Calculated properties

GGA-PBEsol run on intermetallic Ru2NiAl2 in I4mm, no. 107 finished: density of states within about 0.2 eV of the Fermi energy = 1.093 states/eV per atom
PBEsol+SOC run on PtNi3Ge2 in P-6m2 finished: density of states within about 0.2 eV of the Fermi energy = 0.618 states/eV per atom
HSEsol run on PdTe (palladium telluride) in P63mc, no. 186 (remark: doubtful: it relaxed to a cell whose proportions differ from the given one's by over 8%) finished: density of states within about 0.2 eV of the Fermi energy = 0.595 states/eV per atom, ⟨vF⟩ = 6.815 10⁵ m/s, ΔE relative to P63/mmc = 282.8 meV/atom
r²SCAN run on TiRuAs (titanium ruthenium arsenide) in P-62m, no. 189 finished: density of states within about 0.2 eV of the Fermi energy = 0.724 states/eV per atom
r²SCAN run on SrPdS2O in Cmcm, on the lattice of SrNiS2O finished: density of states within about 0.2 eV of the Fermi energy = 0.380 states/eV per atom
GGA-PBEsol run on MnAu4CuGa2 in P4/mmm (remark: not the ground state) finished: density of states within about 0.2 eV of the Fermi energy = 0.321 states/eV per atom, near-EF spin polarization = -3.95 %, maximum spin magnetic moment on a single atom = 3.714 μB, orbital magnetic moment of the most magnetic element = -0.020 μB
r2SCAN-L run on Al4N2AsSb in Pmm2, no. 25, (100) in-plane biaxial strain of -1% finished: density of states within about 0.2 eV of the Fermi energy = 0.229 states/eV per atom
r²SCAN run on intermetallic WCo2Zn in P4/mmm, no. 123, (001) in-plane biaxial strain of -1.6% finished: density of states within about 0.2 eV of the Fermi energy = 0.624 states/eV per atom, ⟨vF⟩ = 4.522 10⁵ m/s, energy relative to the unstrained structure = 5.659 meV/atom, average in-plane stress (tensile positive) = -4.889 GPa
r2SCAN+SOC run on TiGaO3 (titanium gallium oxide) in R3c, no. 161 finished: density of states within about 0.2 eV of the Fermi energy = 0.609 states/eV per atom, maximum spin magnetic moment on a single atom = 0.892 μB, magnitude of the largest atomic orbital magnetic moment = 0.032 μB
mBEEF run on Al5N2P2Sb in R3m, no. 160 (remark: doubtful) finished: density of states within about 0.2 eV of the Fermi energy = 0.209 states/eV per atom
r²SCAN run on ZrPdSi (zirconium palladium silicide) in P63mc, no. 186 finished: density of states within about 0.2 eV of the Fermi energy = 0.252 states/eV per atom, modulus of rigidity (Hill average) = 73.13 GPa, Hill-averaged Young's modulus = 189.5 GPa, ΔE relative to Pnma = 130.3 meV/atom, Voigt-Reuss-Hill Poisson ratio ν_VRH = 0.296, aggregate compressional wave velocity VP = 5.874 km s⁻¹
HSE06 run on intermetallic IrPtCu2Al2 in Fmm2, no. 42 finished: density of states within about 0.2 eV of the Fermi energy = 0.355 states/eV per atom
N12 run on intermetallic Fe7Pd in I4/mmm, no. 139, lattice fixed to that of Fe7Ni finished: density of states within about 0.2 eV of the Fermi energy = 1.187 states/eV per atom, near-EF spin polarization = -2.55 %, maximum spin magnetic moment on a single atom = 2.405 μB
r2SCAN-L run on T′-phase La2CuO4 finished: density of states within about 0.2 eV of the Fermi energy = 0.120 states/eV per atom
LDA run on TiAuF6 (titanium gold fluoride) in Fm-3m, no. 225 finished: density of states within about 0.2 eV of the Fermi energy = 0.665 states/eV per atom
LDA (VWN) run on intermetallic RuCoCuAl in P4mm, no. 99 finished: density of states within about 0.2 eV of the Fermi energy = 1.304 states/eV per atom, ⟨vF⟩ = 2.426 10⁵ m/s, near-EF spin polarization = -30.49 %, maximum spin magnetic moment on a single atom = 0.876 μB
r²SCAN run on TaNb2C3 (tantalum niobium carbide) in Immm, no. 71, P = 3 GPa finished: density of states within about 0.2 eV of the Fermi energy = 0.317 states/eV per atom
HSE06 run on h-TiAl2, (100) in-plane biaxial strain of +0.75% finished: density of states within about 0.2 eV of the Fermi energy = 0.299 states/eV per atom, energy relative to the unstrained structure = 1.272 meV/atom, average in-plane stress (tensile positive) = 1.766 GPa
r²SCAN run on intermetallic RhAlCu2 in Pmm2, no. 25 finished: density of states within about 0.2 eV of the Fermi energy = 0.388 states/eV per atom, modulus of rigidity (Hill average) = 73.03 GPa, Hill-averaged Young's modulus = 191.7 GPa, Voigt-Reuss-Hill Poisson ratio ν_VRH = 0.313, aggregate compressional wave velocity VP = 5.677 km s⁻¹, polycrystalline shear wave velocity = 2.964 km s⁻¹
MN15-L run on Mo2CrRhN (molybdenum chromium rhodium nitride) in P4/mmm, no. 123 (remark: doubtful) finished: density of states within about 0.2 eV of the Fermi energy = 0.714 states/eV per atom, near-EF spin polarization = -5.35 %, maximum spin magnetic moment on a single atom = 2.841 μB
r²SCAN run on intermetallic Eu2Au4AgSn3 in P-4m2, no. 115 finished: density of states within about 0.2 eV of the Fermi energy = 0.863 states/eV per atom, near-EF spin polarization = 61.29 %, maximum spin magnetic moment on a single atom = 6.521 μB
LDA run on ScCu2Zn in Fm-3m finished: density of states within about 0.2 eV of the Fermi energy = 0.611 states/eV per atom, ⟨vF⟩ = 4.879 10⁵ m/s
GGA-PBEsol run on Lu3IrO (lutetium iridium oxide) in R-3c, no. 167 finished: density of states within about 0.2 eV of the Fermi energy = 0.851 states/eV per atom
TM run on MnSe in P63/mmc (remark: not the ground state) finished: density of states within about 0.2 eV of the Fermi energy = 0.573 states/eV per atom, ⟨vF⟩ = 4.209 10⁵ m/s, near-EF spin polarization = 20.93 %, maximum spin magnetic moment on a single atom = 4.029 μB
PBEsol+SOC run on Sr2CoGe (strontium cobalt germanide) in R3m, no. 160, [0001] axis strained uniaxially by +2% finished: density of states within about 0.2 eV of the Fermi energy = 1.018 states/eV per atom, energy relative to the unstrained structure = 1.292 meV/atom, σ (uniaxial, tension positive) = 0.701 GPa
HSE06 run on LuYAsSb in R3m, no. 160 finished: density of states within about 0.2 eV of the Fermi energy = 0.096 states/eV per atom, modulus of rigidity (Hill average) = 48.51 GPa, Hill-averaged Young's modulus = 119.0 GPa, elastic stiffness coefficient c11 = 131.3 GPa, elastic stiffness coefficient c12 = 35.49 GPa, elastic stiffness coefficient c13 = 48.94 GPa
HSE06 run on Ba2CoNiSb2 in P-6m2 finished: density of states within about 0.2 eV of the Fermi energy = 0.247 states/eV per atom, near-EF spin polarization = -5.18 %, maximum spin magnetic moment on a single atom = 2.161 μB
MS2 run on MnPdGa2 in P4/mmm (remark: not the ground state) finished: density of states within about 0.2 eV of the Fermi energy = 0.354 states/eV per atom, ⟨vF⟩ = 5.139 10⁵ m/s, near-EF spin polarization = -30.36 %, maximum spin magnetic moment on a single atom = 2.379 μB
rMS-RPBEl run on intermetallic VMo2 in P21/m, no. 11 finished: density of states within about 0.2 eV of the Fermi energy = 0.615 states/eV per atom
revTPSS run on IrRuO3 (iridium ruthenium oxide) in Pm-3m, no. 221 (remark: doubtful) finished: density of states within about 0.2 eV of the Fermi energy = 1.152 states/eV per atom, near-EF spin polarization = -39.10 %, maximum spin magnetic moment on a single atom = 1.891 μB
SOGGA run on intermetallic Co3Ga2In2 in R-3m, no. 166 finished: density of states within about 0.2 eV of the Fermi energy = 0.868 states/eV per atom
MS0 run on Sc3RuCoGa4 in P-6 finished: density of states within about 0.2 eV of the Fermi energy = 0.543 states/eV per atom